Relaxed structures from a DFT study of B on Si's site next to P on Si's site in HfSiO4 (I41/amd)

They can include metastable forms and reference structures, such as a clean host or a free molecule. Learned potentials proposed many of the starting structures, and made any amorphous part.

A periodic cell (BHf30O120PSi28, charge -2), relaxed in DD-r2SCAN (26.9% exact exchange):
180
Lattice="9.8282 3.2761 8.9057 3.2761 -9.8282 -8.9057 -3.2761 9.8282 -8.9057" pbc="T T T"
O -0.001 1.199 -15.912
Si 0.006 -0.007 -14.843
O 1.218 -3.295 -14.429
O 1.212 -0.008 -13.776
Hf 3.276 0.005 -13.356
Si 0.02 3.264 -13.371
O 3.282 -2.063 -12.936
O 3.263 2.059 -12.919
O 0.011 2.051 -12.306
O 0.006 4.475 -12.307
Si 3.28 -3.266 -11.865
Si 3.269 3.271 -11.856
O 2.067 -0.018 -11.451
O 4.481 0.018 -11.456
O -2.067 6.541 -11.468
O 2.077 -3.261 -10.798
O 4.488 -3.268 -10.798
O 2.061 3.265 -10.783
O 4.457 3.275 -10.785
Hf 6.536 3.288 -10.524
Si 3.247 -6.552 -10.4
Si 3.276 0.002 -10.384
Hf 0.006 3.269 -10.392
O 6.551 -1.192 -9.973
O -0.002 1.177 -9.982
O 6.549 1.224 -10.009
O 0.012 5.36 -9.993
O 3.27 -7.758 -9.326
O 3.264 -5.344 -9.328
O 3.294 -1.21 -9.321
O 3.247 1.203 -9.308
O 3.209 5.342 -9.278
Hf 3.284 -3.276 -8.896
Si 6.547 0.025 -8.922
Hf 3.203 3.274 -8.868
Hf 9.806 3.279 -8.908
Si 0.005 6.552 -8.91
O 1.217 -3.266 -8.487
O 5.366 -3.28 -8.484
O 5.298 3.265 -8.481
O 7.752 3.26 -8.5
O 1.112 3.267 -8.447
O 7.763 0.017 -7.857
O 5.361 -6.547 -7.84
O 1.204 -0.042 -7.839
O 5.341 0.026 -7.847
O -1.204 6.519 -7.839
O 1.205 6.586 -7.832
Si 6.529 3.262 -7.455
Hf 3.299 -6.555 -7.426
Si 6.584 -3.274 -7.411
Hf 3.256 -0.002 -7.411
Si -0.199 3.276 -7.361
Hf 3.275 6.555 -7.411
O 3.281 -4.485 -7.01
O 3.287 -2.074 -7.009
O 3.253 2.065 -6.981
O 9.84 2.059 -7.005
O 3.261 4.487 -6.974
O 6.57 -4.488 -6.358
O 6.554 -2.049 -6.374
O 6.554 2.063 -6.361
O 6.555 4.468 -6.374
O -0.01 8.629 -6.352
O 0.134 2.037 -6.31
O 0.158 4.516 -6.32
Hf 6.561 6.538 -5.986
Hf 6.641 -6.532 -5.883
Si 3.29 -3.28 -5.934
Hf 6.55 -0.008 -5.94
Si 3.282 3.275 -5.919
Hf 0.022 6.546 -5.931
O 4.504 -6.565 -5.531
O 2.06 -0.02 -5.51
O 4.477 0.01 -5.517
O 8.632 -0.011 -5.54
O 8.633 6.544 -5.535
O 2.083 6.585 -5.511
O 4.492 6.558 -5.526
O 2.062 -3.279 -4.886
O 4.478 -3.274 -4.863
O 4.503 3.272 -4.866
O 8.626 3.266 -4.873
O 2.065 9.824 -4.877
O 2.117 3.279 -4.807
O 8.552 -3.275 -4.739
Si 9.831 -0.032 -4.456
Hf 6.562 3.268 -4.469
Hf 6.658 -3.274 -4.43
Si 3.268 0.002 -4.446
Hf 0.084 3.275 -4.411
Si 3.291 6.581 -4.445
O 6.536 5.338 -4.081
O 6.536 7.762 -4.082
O 6.525 -5.356 -4.016
O 6.537 -1.192 -4.036
O 0.027 1.207 -4.007
O 6.56 1.212 -4.034
O 0.022 5.351 -4.016
O 9.843 -5.443 -3.481
O 3.274 -1.201 -3.373
O 9.846 -1.217 -3.376
O 3.278 1.212 -3.373
O 9.826 1.194 -3.4
O 3.283 5.365 -3.38
O 3.283 7.791 -3.384
Hf 9.72 -3.372 -3.13
Hf 3.295 -3.281 -2.986
Si 0.006 -0.008 -2.957
Si 6.549 0.003 -2.966
Hf 9.825 3.258 -2.957
Si 6.537 6.551 -3.031
Hf 3.276 9.926 -3.006
Hf 3.307 3.287 -2.942
O 11.905 -3.288 -2.596
O 5.346 9.847 -2.564
O 5.318 -3.26 -2.518
O 1.226 3.284 -2.52
O 5.361 3.274 -2.549
O 7.76 3.28 -2.55
O 7.736 -3.299 -2.45
O 7.742 6.549 -1.982
O 1.215 0 -1.889
O 5.343 0.01 -1.895
O 7.755 -0.006 -1.898
O 5.334 6.557 -1.95
Hf 3.277 0.004 -1.471
Hf 9.83 -0.043 -1.495
Si 6.561 3.27 -1.463
Hf 3.267 6.584 -1.484
Si 6.553 9.835 -1.498
Si 6.506 -3.279 -1.442
O 9.823 -4.513 -1.111
O 3.259 -2.054 -1.054
O 9.829 -2.062 -1.053
O 9.799 2.049 -1.058
O 3.315 4.497 -1.052
O 3.316 2.083 -1.046
O 6.524 -2.063 -0.385
O 6.564 2.065 -0.404
O 6.536 4.493 -0.421
O 6.528 8.623 -0.435
O 6.572 11.031 -0.416
Hf 6.527 6.539 -0.121
Si 9.829 -3.304 -0.046
Hf 6.557 0.013 0.006
Si 3.308 3.292 0.027
Si 9.818 3.26 0.014
O 8.617 6.554 0.215
O 2.065 0.021 0.427
O 4.483 0.008 0.427
O 8.621 -0.002 0.416
O 4.503 6.567 0.403
O 8.623 -3.307 1.044
O 11.036 -3.307 1.042
O 4.512 3.296 1.112
O 8.617 3.301 1.105
Si 3.274 0.015 1.494
Si 9.832 0.003 1.477
Hf 6.555 9.829 1.481
Hf 6.563 3.281 1.641
O 6.56 -1.204 1.908
O 6.561 1.202 1.9
O 6.678 5.405 1.905
O 6.678 7.738 1.897
O 9.835 -1.216 2.528
P 7.539 6.57 2.5
O 3.291 1.218 2.566
O 9.815 1.201 2.556
Si 6.555 0.004 2.971
Hf 9.771 3.283 3.014
O 5.426 3.272 3.475
O 7.705 3.281 3.478
O 7.766 -0.004 4.028
O 7.772 6.574 4.029
Hf 9.832 0.002 4.438
B 6.56 3.275 4.455
O 9.845 2.062 4.881
O 6.552 2.125 5.419
O 8.639 3.257 7.016

A periodic cell (BHf30O120PSi28, charge +1, net moment 1 μB), relaxed in r2SCAN:
180
Lattice="9.8719 3.2906 8.956 3.2906 -9.8719 -8.956 -3.2906 9.8719 -8.956" pbc="T T T"
O -0.002 1.22 -16.006
Si -0.004 0.013 -14.922
O 1.207 -3.288 -14.512
O 1.211 0.002 -13.849
Hf 3.28 -0.001 -13.433
Si 0.006 3.29 -13.435
O 3.287 -2.078 -13.019
O 3.276 2.08 -13.02
O 0.001 2.077 -12.351
O 0 4.506 -12.357
Si 3.285 -3.292 -11.943
Si 3.288 3.297 -11.948
O 2.068 -0.003 -11.521
O 4.501 0.017 -11.531
O -2.085 6.569 -11.514
O 2.07 -3.293 -10.868
O 4.502 -3.291 -10.869
O 2.078 3.295 -10.866
O 4.51 3.289 -10.887
Si 3.287 -6.576 -10.467
Si 3.287 0.004 -10.45
Hf 6.581 3.295 -10.524
Hf 0.007 3.289 -10.45
O 6.58 1.225 -10.085
O 6.579 -1.204 -10.041
O -0.025 1.215 -10.011
O -0.006 5.366 -10.03
O 3.284 -7.791 -9.391
O 3.28 -5.364 -9.388
O 3.29 -1.212 -9.376
O 3.281 1.219 -9.375
O 3.3 5.364 -9.393
Hf 3.287 -3.287 -8.96
Si 6.577 0.022 -8.978
Hf 3.298 3.29 -8.958
Si -0.005 6.582 -8.954
O 5.368 3.295 -8.561
O 7.797 3.295 -8.56
O 1.209 -3.289 -8.54
O 5.374 -3.29 -8.546
O 1.206 3.289 -8.542
O 5.379 -6.575 -7.87
O 1.198 0 -7.866
O 5.364 0.024 -7.897
O 7.794 0.019 -7.896
O -1.222 6.577 -7.875
O 1.213 6.583 -7.882
Hf 3.301 -6.577 -7.469
Si 6.585 -3.286 -7.468
Hf 3.278 0.005 -7.465
Si -0.005 3.29 -7.465
Si 6.582 3.295 -7.484
Hf 3.294 6.579 -7.473
O 3.289 -4.502 -7.053
O 3.296 4.507 -7.052
O 3.284 -2.073 -7.05
O 3.294 2.08 -7.046
O 9.866 2.087 -7.046
O 6.591 -4.496 -6.381
O 6.573 -2.069 -6.393
O -0.011 2.08 -6.378
O 6.582 2.084 -6.397
O 0.005 4.504 -6.385
O 6.584 4.504 -6.396
O -0.008 8.661 -6.387
Si 3.276 -3.288 -5.977
Hf 6.568 0.018 -5.984
Si 3.306 3.296 -5.973
Hf 0.003 6.589 -5.971
Hf 6.587 6.575 -5.982
Hf 6.603 -6.581 -5.937
O 4.516 -6.578 -5.553
O 2.063 0.008 -5.551
O 4.496 0.003 -5.558
O 8.655 0.001 -5.562
O 2.077 6.581 -5.554
O 4.508 6.583 -5.56
O 8.665 6.581 -5.56
O 8.694 -3.277 -4.981
O 2.07 -3.29 -4.892
O 4.494 -3.288 -4.899
O 2.088 3.298 -4.895
O 4.511 3.297 -4.886
O 8.656 3.292 -4.886
O 2.072 9.854 -4.893
Hf 6.53 -3.281 -4.498
Si 3.282 0.006 -4.476
Si 9.865 -0.011 -4.475
Hf 0.054 3.296 -4.495
Hf 6.585 3.293 -4.474
Si 3.295 6.586 -4.48
O 6.57 -5.355 -4.065
O 6.582 -1.215 -4.07
O 0.012 1.224 -4.063
O 6.577 1.216 -4.066
O -0.008 5.364 -4.066
O 6.585 5.366 -4.068
O 6.583 7.796 -4.065
O 9.872 -5.418 -3.516
O 3.285 -1.211 -3.401
O 9.867 -1.248 -3.422
O 3.29 1.221 -3.396
O 9.865 1.2 -3.392
O 3.295 5.374 -3.396
O 3.293 7.804 -3.402
Hf 3.277 -3.288 -2.978
Hf 9.873 -3.326 -2.98
Si 0.004 0.005 -2.991
Si 6.579 0 -2.991
Hf 3.312 3.297 -2.966
Hf 9.862 3.288 -2.971
Si 6.583 6.581 -2.997
Hf 3.285 9.886 -3.014
O 5.366 -3.286 -2.582
O 7.797 -3.303 -2.616
O 11.951 -3.3 -2.614
O 1.222 3.301 -2.575
O 5.36 9.878 -2.565
O 5.376 3.303 -2.546
O 7.793 3.299 -2.547
O 1.212 0.008 -1.908
O 5.366 -0.001 -1.912
O 7.795 -0.004 -1.915
O 5.373 6.583 -1.91
O 7.79 6.582 -1.907
Si 6.59 -3.294 -1.514
Hf 3.29 0.006 -1.488
Hf 9.867 -0.002 -1.489
Si 6.585 3.296 -1.456
Hf 3.284 6.591 -1.496
Si 6.572 9.87 -1.481
O 9.875 -4.506 -1.12
O 3.283 -2.075 -1.075
O 9.873 -2.091 -1.094
O 3.317 2.086 -1.056
O 9.846 2.077 -1.055
O 3.318 4.514 -1.055
O 6.596 -2.081 -0.436
O 6.583 2.075 -0.387
O 6.582 4.507 -0.364
O 6.572 8.661 -0.385
O 6.58 11.092 -0.412
Hf 13.156 -6.567 -0.007
Si 9.876 -3.302 -0.012
Hf 6.58 -0.004 -0.01
Si 3.314 3.299 0.025
Si 9.848 3.291 0.025
Hf 6.581 6.576 -0.047
O 2.075 0.011 0.42
O 4.508 -0.001 0.42
O 8.652 -0.007 0.417
O 4.526 6.591 0.431
O 8.634 6.586 0.435
O 8.661 -3.306 1.06
O 11.091 -3.303 1.061
O 4.521 3.303 1.132
O 8.64 3.299 1.131
Si 3.291 0.006 1.494
Si 9.866 0 1.494
Hf 6.575 9.922 1.505
Hf 6.581 3.245 1.598
O 6.581 -1.218 1.902
O 6.58 1.208 1.931
O 6.58 5.407 2.004
O 6.58 7.759 1.99
O 9.874 -1.217 2.566
O 3.307 1.22 2.576
O 9.851 1.214 2.575
Si 6.578 -0.017 2.992
Hf 9.848 3.287 3.019
P 6.581 6.587 2.986
O 5.444 3.304 3.523
O 7.718 3.303 3.523
O 7.758 6.594 3.977
O 7.793 -0.017 4.066
Hf 9.87 -0.005 4.48
B 6.581 3.324 4.478
O 9.884 2.076 4.896
O 6.581 2.169 5.424
O 8.653 3.29 7.026

A periodic cell (BHf30O120PSi28), relaxed in r2SCAN:
180
Lattice="9.8719 3.2906 8.956 3.2906 -9.8719 -8.956 -3.2906 9.8719 -8.956" pbc="T T T"
O 0 1.224 -16.011
Si -0.001 0.002 -14.95
O 1.211 -3.292 -14.503
O 1.208 0 -13.856
Hf 3.274 -0.019 -13.445
Si -0.009 3.29 -13.426
O 3.288 -2.093 -13.017
O 3.294 2.071 -13.022
O 0.005 4.503 -12.352
O 0.004 2.077 -12.349
Si 3.284 -3.313 -11.94
Hf 0 0.004 -11.937
Si 3.317 3.283 -11.935
O 2.077 -0.006 -11.527
O 4.509 -0.003 -11.534
O -2.076 6.572 -11.517
O 2.067 -3.294 -10.859
O 4.503 -3.299 -10.863
O 2.101 3.284 -10.856
O 4.554 3.287 -10.885
Si 3.295 -0.004 -10.454
Si 3.288 -6.576 -10.449
Hf 0.011 3.281 -10.433
Hf 6.674 3.293 -10.449
O 6.593 1.214 -10.078
O 6.577 -1.217 -10.043
O -0.006 1.211 -10.012
O 0.008 5.356 -10.024
O 3.285 -7.781 -9.371
O 3.284 -5.36 -9.373
O 3.296 -1.217 -9.377
O 3.301 1.213 -9.382
O 3.296 5.362 -9.376
Si 6.584 0.009 -8.976
Hf 3.312 3.286 -8.957
Si -0.001 6.577 -8.954
Hf 3.283 -3.292 -8.95
O 5.39 3.297 -8.551
O 7.808 3.298 -8.578
O 1.201 -3.261 -8.522
O 5.368 -3.298 -8.537
O 1.223 3.263 -8.522
O 5.366 -6.58 -7.871
O 1.224 0.001 -7.861
O 5.371 0.016 -7.898
O 7.796 0.005 -7.896
O -1.215 6.566 -7.877
O 1.216 6.579 -7.88
Hf 3.277 -6.594 -7.471
Si 6.583 -3.295 -7.46
Hf 3.289 -0.001 -7.471
Si 6.602 3.303 -7.475
Hf 3.289 6.579 -7.466
Si 0.009 3.263 -7.439
O 9.87 2.07 -7.056
O 3.282 -4.508 -7.043
O 3.296 -2.076 -7.044
O 3.307 2.075 -7.049
O 3.293 4.503 -7.047
O 6.589 -4.512 -6.381
O 6.582 -2.077 -6.388
O 6.605 2.085 -6.401
O 0.006 4.485 -6.377
O 6.601 4.517 -6.398
O -0.023 8.649 -6.396
O -0.002 2.053 -6.34
Hf 6.534 -6.589 -5.957
Si 3.285 -3.292 -5.968
Hf 6.584 0.007 -5.98
Si 3.295 3.287 -5.97
Hf -0.004 6.552 -5.964
Hf 6.581 6.609 -5.968
Hf 0.048 0 -5.811
O 2.102 0 -5.552
O 4.518 0 -5.559
O 8.654 0.002 -5.555
O 2.075 6.574 -5.553
O 4.504 6.581 -5.557
O 8.655 6.585 -5.552
O 4.499 -6.582 -5.549
O 2.075 -3.279 -4.886
O 4.505 -3.3 -4.896
O 8.66 -3.284 -4.892
O 2.084 3.274 -4.888
O 4.514 3.296 -4.899
O 8.662 3.295 -4.9
O 2.07 9.863 -4.9
Hf 6.575 -3.286 -4.477
Si 3.311 -0.003 -4.475
Si 9.866 0.013 -4.477
Hf 6.591 3.303 -4.489
Si 3.29 6.567 -4.481
Hf 0.008 3.21 -4.437
O 6.585 -5.375 -4.062
O 6.578 -1.211 -4.061
O 6.577 1.221 -4.066
O -0.007 5.341 -4.055
O 6.584 5.383 -4.064
O 6.581 7.821 -4.057
O 0.001 1.143 -3.962
O 9.865 -5.403 -3.492
O 3.304 -1.222 -3.409
O 9.861 -1.203 -3.399
O 3.303 1.216 -3.407
O 9.865 1.22 -3.392
O 3.294 5.361 -3.396
O 3.288 7.785 -3.404
Hf 3.288 -3.295 -2.981
Hf 9.873 -3.239 -3
Si 6.56 0.007 -2.984
Hf 3.294 3.284 -2.982
Si 6.586 6.602 -2.987
Hf 3.287 9.825 -3.005
O 5.37 -3.296 -2.571
O 7.801 -3.296 -2.573
O 11.939 -3.285 -2.563
O 1.219 3.299 -2.558
O 5.367 3.298 -2.574
O 7.797 3.298 -2.574
O 5.355 9.868 -2.565
O 1.135 0 -2
O 5.343 0.003 -1.911
O 7.78 0.006 -1.905
O 5.369 6.586 -1.907
O 7.8 6.585 -1.902
Si 6.584 -3.296 -1.495
Hf 3.203 -0.005 -1.53
Hf 9.859 0.024 -1.472
Si 6.581 3.295 -1.504
Hf 3.29 6.567 -1.484
Si 6.576 9.869 -1.494
O 9.882 -4.497 -1.118
O 3.278 -2.084 -1.081
O 9.861 -2.066 -1.079
O 3.289 2.073 -1.071
O 9.858 2.088 -1.055
O 3.307 4.498 -1.061
O 6.581 -2.08 -0.421
O 6.577 2.085 -0.419
O 6.58 4.503 -0.416
O 6.579 8.651 -0.419
O 6.577 11.072 -0.416
Hf 0.007 0 -0.131
Si 9.867 -3.292 -0.015
Hf 6.553 -0.005 -0.011
Si 3.296 3.28 0.013
Si 9.869 3.295 0.041
Hf 6.588 6.59 0.001
O 2.061 -0.004 0.382
O 4.493 -0.005 0.416
O 8.643 0.03 0.433
O 4.509 6.576 0.42
O 8.664 6.553 0.437
O 8.653 -3.298 1.062
O 11.079 -3.287 1.064
O 4.504 3.281 1.111
O 8.65 3.294 1.12
Hf 6.596 3.29 1.448
Si 3.271 -0.01 1.477
Si 9.857 0.028 1.516
Hf 6.582 9.887 1.49
O 6.58 -1.209 1.904
O 6.567 1.235 1.923
O 6.576 5.346 1.927
O 6.586 7.788 1.907
O 9.862 -1.197 2.573
O 3.273 1.209 2.56
O 9.858 1.237 2.616
Si 6.577 0.003 2.98
Si 6.585 6.579 2.985
O 5.396 3.29 3.487
O 7.742 3.291 3.481
O 7.785 0.009 4.069
O 7.792 6.573 4.073
Hf 9.874 0.08 4.519
P 6.575 3.291 4.476
O 9.872 2.148 4.994
O 6.573 2.112 5.463
B 9.869 3.291 5.976
O 8.709 3.291 6.943

A periodic cell (BHf30O120PSi28, charge -2), relaxed in r2SCAN:
180
Lattice="9.8719 3.2906 8.956 3.2906 -9.8719 -8.956 -3.2906 9.8719 -8.956" pbc="T T T"
O -0.001 1.206 -16.004
Si 0.007 -0.007 -14.927
O 1.225 -3.31 -14.512
O 1.22 -0.008 -13.852
Hf 3.291 0.005 -13.431
Si 0.02 3.279 -13.447
O 3.297 -2.071 -13.011
O 3.278 2.066 -12.994
O 0.011 2.058 -12.374
O 0.006 4.497 -12.375
Si 3.294 -3.281 -11.933
Si 3.284 3.285 -11.923
O 2.075 -0.018 -11.518
O 4.503 0.018 -11.523
O -2.074 6.571 -11.535
O 2.084 -3.276 -10.858
O 4.51 -3.283 -10.857
O 2.069 3.28 -10.842
O 4.48 3.29 -10.845
Hf 6.565 3.303 -10.581
Si 3.261 -6.581 -10.459
Hf 0.007 3.283 -10.452
Si 3.291 0.002 -10.443
O 6.578 1.231 -10.067
O 0.013 5.381 -10.051
O 6.58 -1.2 -10.031
O -0.002 1.185 -10.04
O 3.284 -7.795 -9.377
O 3.278 -5.366 -9.379
O 3.309 -1.217 -9.372
O 3.263 1.21 -9.359
O 3.224 5.363 -9.329
Si 6.576 0.024 -8.972
Hf 9.849 3.293 -8.958
Si 0.005 6.581 -8.96
Hf 3.299 -3.291 -8.946
Hf 3.217 3.288 -8.918
O 1.224 -3.28 -8.537
O 5.388 -3.295 -8.533
O 1.12 3.281 -8.497
O 5.32 3.279 -8.53
O 7.789 3.274 -8.55
O 5.382 -6.576 -7.883
O 1.212 -0.041 -7.882
O 5.363 0.026 -7.889
O 7.8 0.017 -7.899
O -1.211 6.548 -7.882
O 1.212 6.614 -7.875
Hf 3.313 -6.584 -7.468
Si 6.613 -3.289 -7.453
Hf 3.27 -0.002 -7.453
Si 6.558 3.277 -7.497
Hf 3.29 6.584 -7.453
Si -0.198 3.29 -7.403
O 3.295 -4.507 -7.052
O 3.302 -2.081 -7.051
O 3.266 2.072 -7.022
O 9.885 2.067 -7.047
O 3.274 4.509 -7.015
O 6.601 -4.51 -6.391
O 6.586 -2.057 -6.407
O 6.583 2.07 -6.395
O 0.161 4.538 -6.355
O 6.584 4.489 -6.408
O -0.01 8.665 -6.387
O 0.137 2.044 -6.345
Si 3.304 -3.294 -5.967
Hf 6.579 -0.008 -5.974
Si 3.297 3.289 -5.953
Hf 0.022 6.575 -5.965
Hf 6.59 6.567 -6.019
Hf 6.672 -6.561 -5.916
O 4.526 -6.594 -5.564
O 4.499 0.01 -5.55
O 8.667 -0.01 -5.573
O 4.514 6.587 -5.559
O 8.669 6.573 -5.568
O 2.067 -0.021 -5.543
O 2.09 6.615 -5.544
O 2.068 -3.294 -4.913
O 4.499 -3.288 -4.889
O 4.525 3.287 -4.893
O 8.663 3.28 -4.9
O 2.072 9.869 -4.903
O 8.592 -3.292 -4.766
O 2.124 3.294 -4.833
Hf 6.689 -3.289 -4.454
Si 3.282 0.002 -4.472
Si 9.875 -0.032 -4.481
Hf 6.592 3.282 -4.494
Si 3.306 6.61 -4.47
Hf 0.084 3.289 -4.434
O 6.568 -1.2 -4.06
O 6.589 1.22 -4.059
O 6.565 5.359 -4.105
O 6.565 7.799 -4.106
O 6.555 -5.378 -4.041
O 0.026 1.215 -4.032
O 0.023 5.372 -4.041
O 9.886 -5.465 -3.5
O 3.288 -1.208 -3.39
O 9.888 -1.225 -3.394
O 3.293 1.22 -3.391
O 9.87 1.202 -3.417
O 3.297 5.386 -3.398
O 3.297 7.828 -3.401
Hf 9.761 -3.389 -3.146
Hf 3.31 -3.296 -3.004
Si 0.006 -0.008 -2.974
Si 6.578 0.003 -2.983
Hf 3.321 3.301 -2.958
Hf 9.869 3.273 -2.974
Si 6.566 6.581 -3.048
Hf 3.291 9.972 -3.023
O 11.956 -3.302 -2.612
O 5.383 3.289 -2.565
O 7.796 3.295 -2.567
O 5.368 9.891 -2.581
O 5.34 -3.275 -2.535
O 7.772 -3.313 -2.466
O 1.233 3.298 -2.535
O 5.356 6.586 -1.958
O 7.779 6.578 -1.991
O 1.223 0.001 -1.898
O 5.365 0.009 -1.904
O 7.792 -0.007 -1.907
Hf 3.292 0.004 -1.479
Hf 9.874 -0.043 -1.504
Si 6.59 3.284 -1.472
Hf 3.281 6.614 -1.492
Si 6.582 9.879 -1.507
Si 6.534 -3.294 -1.45
O 9.866 -4.535 -1.118
O 3.274 -2.061 -1.062
O 9.873 -2.069 -1.06
O 3.331 2.091 -1.055
O 9.843 2.057 -1.066
O 3.33 4.519 -1.06
O 6.553 -2.071 -0.385
O 6.593 2.072 -0.405
O 6.566 4.515 -0.423
O 6.558 8.659 -0.436
O 6.602 11.083 -0.417
Hf 6.556 6.569 -0.122
Si 9.872 -3.318 -0.046
Hf 6.586 0.013 0.006
Si 3.323 3.307 0.027
Si 9.861 3.275 0.014
O 8.656 6.583 0.214
O 2.073 0.021 0.427
O 4.505 0.009 0.428
O 8.657 -0.001 0.417
O 4.525 6.595 0.405
O 8.659 -3.322 1.052
O 11.087 -3.322 1.051
O 4.534 3.311 1.12
O 8.653 3.316 1.114
Si 3.288 0.015 1.502
Si 9.875 0.003 1.485
Hf 6.584 9.873 1.489
Hf 6.592 3.295 1.649
O 6.589 -1.212 1.917
O 6.59 1.209 1.91
O 6.698 5.426 1.917
O 6.697 7.776 1.908
O 9.878 -1.224 2.544
P 7.572 6.599 2.513
O 3.305 1.226 2.582
O 9.858 1.209 2.573
Si 6.584 0.004 2.988
Hf 9.813 3.298 3.031
O 5.448 3.287 3.494
O 7.739 3.296 3.497
O 7.802 -0.003 4.053
O 7.808 6.602 4.056
Hf 9.876 0.002 4.463
B 6.589 3.291 4.481
O 9.888 2.07 4.907
O 6.582 2.134 5.451
O 8.674 3.272 7.057

A periodic cell (BHf30O120PSi28, charge +1, net moment 1 μB), relaxed in HSEsol:
180
Lattice="9.8199 3.2733 8.8908 3.2733 -9.8199 -8.8908 -3.2733 9.8199 -8.8908" pbc="T T T"
O -0.002 1.212 -15.894
Si -0.005 0.014 -14.812
O 1.198 -3.267 -14.412
O 1.202 0.001 -13.743
Hf 3.26 -0.001 -13.336
Si 0.017 3.272 -13.337
O 3.274 -2.068 -12.927
O 3.274 2.068 -12.928
O 0.009 2.066 -12.255
O 0.006 4.479 -12.26
Si 3.269 -3.277 -11.855
Si 3.278 3.278 -11.86
O 2.061 -0.003 -11.444
O 4.48 0.014 -11.448
O -2.078 6.534 -11.436
O 2.061 -3.277 -10.783
O 4.48 -3.277 -10.785
O 4.504 3.245 -10.814
O 2.079 3.277 -10.777
Si 3.268 -6.543 -10.39
Si 3.269 0.002 -10.372
Hf 0.01 3.271 -10.375
Hf 6.547 3.312 -10.415
O 6.542 -1.202 -9.971
O 6.544 1.219 -10.039
O -0.006 5.337 -9.961
O -0.023 1.207 -9.944
O 3.259 -7.753 -9.32
O 3.266 -5.34 -9.312
O 3.271 -1.207 -9.302
O 3.261 1.21 -9.301
O 3.294 5.334 -9.322
Hf 3.271 -9.809 -8.895
Hf 3.267 -3.273 -8.894
Si 6.539 0.032 -8.919
Hf 3.278 3.269 -8.891
Si -0.005 6.545 -8.888
O 1.201 -3.271 -8.48
O 5.346 -3.278 -8.489
O 1.201 3.273 -8.485
O 5.345 3.285 -8.503
O 7.751 3.284 -8.503
O 5.355 -6.547 -7.808
O 1.187 0 -7.804
O 5.334 0.032 -7.841
O 7.748 0.027 -7.841
O -1.215 6.542 -7.813
O 1.206 6.547 -7.82
Hf 3.291 -6.543 -7.41
Si 6.548 -3.269 -7.412
Hf 3.253 0.002 -7.409
Si -0.002 3.274 -7.411
Si 6.548 3.282 -7.422
Hf 3.278 6.544 -7.419
O 3.274 -4.478 -7.005
O 3.268 -2.065 -7.003
O 3.278 2.07 -7.002
O 9.811 2.08 -7
O 3.28 4.481 -7.005
O 6.552 -4.469 -6.328
O 6.538 -2.056 -6.345
O -0.006 2.073 -6.327
O 6.547 2.076 -6.345
O 0.006 4.481 -6.335
O 6.55 4.483 -6.341
O -0.006 8.616 -6.334
Hf 6.596 -6.542 -5.891
Si 3.261 -3.272 -5.932
Hf 6.53 0.017 -5.941
Si 3.288 3.276 -5.928
Hf 6.558 6.544 -5.933
Hf 0.001 6.553 -5.927
O 4.502 -6.544 -5.515
O 2.044 0.006 -5.515
O 4.465 0 -5.524
O 8.607 0.004 -5.529
O 2.068 6.536 -5.517
O 4.485 6.539 -5.521
O 8.627 6.547 -5.52
O 2.061 -3.275 -4.852
O 4.47 -3.269 -4.856
O 8.649 -3.258 -4.948
O 2.078 3.278 -4.854
O 4.486 3.274 -4.845
O 8.611 3.276 -4.844
O 2.067 9.797 -4.838
Hf 6.499 -3.265 -4.464
Hf 0.05 3.276 -4.462
Si 3.278 6.524 -4.451
Si 3.256 0.001 -4.447
Si 9.81 -0.011 -4.444
Hf 6.549 3.275 -4.436
O 6.538 -5.325 -4.031
O 6.545 -1.207 -4.048
O 0.01 1.219 -4.031
O 6.54 1.207 -4.042
O -0.009 5.336 -4.041
O 6.552 5.34 -4.04
O 6.546 7.755 -4.038
O 9.82 -5.373 -3.471
O 3.261 -1.207 -3.372
O 9.813 -1.241 -3.396
O 3.268 1.207 -3.367
O 9.811 1.192 -3.364
O 3.277 5.329 -3.363
O 3.276 7.732 -3.368
Hf 3.262 -3.273 -2.955
Hf 9.822 -3.32 -2.964
Si 6.542 -0.002 -2.97
Si 6.549 6.546 -2.973
Hf 3.268 9.754 -2.978
Hf 3.293 3.266 -2.945
Hf 9.81 3.27 -2.949
O 5.339 -3.267 -2.564
O 7.755 -3.279 -2.602
O 11.889 -3.278 -2.6
O 1.214 3.281 -2.559
O 5.349 3.283 -2.531
O 7.75 3.282 -2.532
O 5.329 9.823 -2.547
O 1.195 0.007 -1.884
O 5.337 -0.004 -1.893
O 7.75 -0.005 -1.897
O 5.344 6.547 -1.89
O 7.75 6.548 -1.888
Si 6.558 -3.275 -1.502
Hf 3.271 0 -1.479
Hf 9.813 -0.004 -1.481
Hf 3.267 6.533 -1.474
Si 6.537 9.817 -1.47
Si 6.55 3.276 -1.442
O 9.824 -4.473 -1.1
O 3.263 -2.068 -1.071
O 9.824 -2.077 -1.09
O 3.298 2.067 -1.054
O 9.795 2.066 -1.055
O 3.301 4.478 -1.051
O 6.562 -2.073 -0.423
O 6.547 2.062 -0.38
O 6.547 4.483 -0.356
O 6.536 8.617 -0.377
O 6.546 11.032 -0.403
Si 9.828 -3.269 -0.003
Hf 6.544 -0.002 -0.006
Si 3.298 3.271 0.026
Si 9.795 3.273 0.023
Hf 6.548 6.54 -0.044
O 2.064 0.009 0.415
O 4.481 -0.006 0.411
O 8.608 -0.009 0.408
O 4.498 6.554 0.421
O 8.594 6.554 0.424
O 8.619 -3.28 1.064
O 11.035 -3.278 1.066
O 4.499 3.28 1.122
O 8.592 3.281 1.12
Si 3.275 0.006 1.485
Si 9.812 0.002 1.484
Hf 6.539 9.87 1.493
Hf 6.547 3.235 1.595
O 6.546 -1.213 1.891
O 6.545 1.199 1.914
O 6.547 5.399 1.967
O 6.544 7.73 1.971
O 9.82 -1.207 2.556
O 3.296 1.21 2.564
O 9.792 1.207 2.563
Si 6.544 -0.015 2.974
Hf 9.77 3.275 2.998
P 6.546 6.561 2.958
O 5.412 3.338 3.476
O 7.681 3.336 3.476
O 7.716 6.562 3.944
O 7.746 -0.02 4.055
Hf 9.822 -0.003 4.446
B 6.546 3.436 4.371
O 9.818 2.065 4.857
O 6.546 2.159 5.323
Si 9.818 3.276 5.922
O 8.591 3.247 6.968
